Within HISS+SOC, the (110) facet of Au2MgCa in No. 123 (4.8 Å thick layer) is found to have a calculated band gap E_g of 0.00 eV. Au5Ag4Ge in P4/mmm was studied in DFT (PBEsol) (remark: without LO-TO splitting), where its highest Γ-point phonon frequency equals 165 1/cm. Ga2Ir in No. 189 was studied in DFT (r2SCAN), where its lattice parameter a equals 7.094 Å and its lattice parameter c equals 3.064 Å. Within DFT (PBEsol), a substitutional cadmium impurity at the silver site (Cd_Ag) in InZnAg2 in No. 139 (1-in-16 replacement) is found to have a substitutional energy of 0.33 eV. TiHf3Se8 in No. 1 was studied in DFT (r2SCAN), where its m_h* (harmonic average over directions) equals 0.295 m₀ and its ΔE_mix vs. Pca21 HfSe2 and Pca21 TiSe2 equals 8.127 meV per atom. Within DFT (r2SCAN), a substitutional copper impurity at the zinc site (Cu_Zn) in orthorhombic zinc silicon nitride in No. 33 (1-in-8 replacement) is found to have a total spin magnetic moment of the cell of 1 Bohr magnetons and a maximum local spin moment of 0.563 Bohr magnetons. Na5HCl4 in No. 139 was studied in hybrid DFT (HSE06), where its volume equals 21.4 Å³/atom. Hg substituting for Al (site 3 of 3) in InGaAl3Sb5 in P1 (1 in 9) was studied in hybrid DFT (HSE06), where its calculated widest gap in the density of states around E_F equals 1.009 eV and its calculated energy gap between occupied and unoccupied states equals 0.000 eV. Within DFT (PBEsol), a neutral lithium vacancy (V_Li) in LiRbBr2 in No. 71 (supercell of 40 atoms) is found to have a total spin magnetic moment of the cell of 1 Bohr magnetons and a maximum local spin moment of 0.328 Bohr magnetons. Within hybrid DFT (HSE06), the (100) facet of ULi3O4 in No. 139 (11.1 Å thick layer) (remark: doubtful: the result may owe much to the strain of another method's geometry) is found to have a calculated band gap E_g of 1.79 eV. Neutral titanium on the barium site (Ti_Ba) in RuTiBa2O6 in No. 139 (supercell of 30 atoms) was studied in HSE03, where its total spin magnetic moment of the cell equals 4 Bohr magnetons and its maximum local spin moment equals 1.175 Bohr magnetons. Within rVV10, a sheet of Sn2Pt2SSe7 in Cm (2 layers) is found to have a calculated band gap E_g of 0.77 eV. The (001) facet of Sn4S5 in No. 87 (5.5 Å thick layer) was studied in DFT (r2SCAN), where its electronic density of states near the Fermi level (within about 0.2 eV) equals 0.394 states/eV per atom. Within r2SCAN+rVV10, a substitutional silicon impurity at the antimony site (Si_Sb) in K4Cu2SbBi in No. 38 (1-in-4 replacement) (remark: doubtful: it includes the strain energy of another functional's geometry) is found to have a substitutional energy of 2.04 eV. Within r2SCAN+D3(BJ), GeSi7 in No. 166 (+0.8% biaxial epitaxial strain on (0001), i.e. {111} referred to the cubic parent cell) is found to have an electronic density of states near the Fermi level (within about 0.4 eV) of 0.448 states/eV per atom. Within DFT (r2SCAN), HgCu2GeS3Te in No. 8 is found to have a volume of 21.9 Å³/atom. Within DFT (r2SCAN), the (10-10) surface of Fr3OI in P63/mmc (14.1 Å film) is found to have an avg. NN distance r_NN of 3.119 Å, a geometric slab thickness excluding atomic radii of 11.71 Å and a minimum nearest-neighbour distance of 2.848 Å. Within MACE-MPA-0 (machine-learned potential), InAg6Ba2 in No. 164 is found to have a G_VRH of 12.52 GPa, a Young's modulus (Voigt–Reuss–Hill average) of 33.79 GPa, a second-order elastic constant C11 of 48.36 GPa, a second-order elastic constant C12 of 28.08 GPa, a second-order elastic constant C13 of 31.88 GPa and a second-order elastic constant C33 of 58.29 GPa. The (100) facet of Rh2LaP2 in No. 139 (4.1 Å thick layer) was studied in hybrid DFT (HSE06) (remark: doubtful: it includes the strain energy of another functional's geometry), where its surface formation energy equals 1.58 J m⁻². TiZr5N6 in No. 164 was studied in DFT (r2SCAN), where its electronic density of states near the Fermi level (within about 0.4 eV) equals 0.331 states/eV per atom. Within DFT (PBEsol), a substitutional zirconium impurity at the hafnium site (Zr_Hf) (next to 9 Au and 1 Pd) in Au3PdHf2 in No. 99 (1-in-8 replacement) is found to have an electronic density of states near the Fermi level (within about 0.4 eV) of 0.332 states/eV per atom. Within DFT (r2SCAN), In4Ag in No. 87 is found to have a volume of 23.9 Å³/atom. The (001) facet of PdScP in No. 62 (11.2 Å thick layer) was studied in HISS (remark: doubtful: it includes the strain energy of another functional's geometry), where its surface formation energy equals 1.94 J m⁻². Within rVV10, Re3Cl8F in No. 12 (middle one of the dopant pairs) is found to have an E(pair) − E(isolated defects) of -0.111 eV. The (100) surface of Mg5HfAu6 in C2/m (13.9 Å film) was studied in HISS, where its electronic density of states near the Fermi level (within about 0.2 eV) equals 0.292 states/eV per atom. A substitutional manganese impurity at the lithium site (Mn_Li) (11-fold site) in CaLi4Sb2 in No. 166 (1-in-28 replacement) was studied in SCAN (remark: doubtful: the moment doesn't fit the electron count, so bands are partly filled on this k-mesh), where its total spin magnetic moment of the cell equals 4.75 Bohr magnetons and its maximum local spin moment equals 4.231 Bohr magnetons. Within DFT (r2SCAN), Sc4AsTe4 in No. 12 is found to have an E_f of -1.49 eV/atom. Within DFT (PBEsol), La2AsBi in No. 166 is found to have a calculated band gap E_g of 0.00 eV. Within DFT (r2SCAN), a substitutional lithium impurity at the palladium site (Li_Pd) (next to 7 In, 6 Pd and 1 Zn) in In5ZnPd6 in No. 12 (1-in-12 replacement) is found to have an electronic density of states near the Fermi level (within about 0.4 eV) of 0.304 states/eV per atom. Within hybrid DFT (HSE06), a neutral copper vacancy (V_Cu) in CuSr2 in No. 12 (36-site supercell, μ_Cu at the Cu-rich limit) (remark: doubtful: it includes the strain energy of another functional's geometry) is found to have a formation energy E_f of 0.48 eV. Within hybrid DFT (HSE06), a (101) slab of In2Pd4La (thickness ≈ 9 Å, indices referred to the ordered cell, Sn substituted for the outermost In) is found to have a vacuum work function of 4.44 eV. Within WC, a neutral oxygen vacancy (Vac_O) (site 2 of 4) in V2ZnO4 in No. 160 (supercell of 28 atoms) is found to have a total spin magnetic moment of the cell of 16 Bohr magnetons and a maximum local spin moment of 2.053 Bohr magnetons.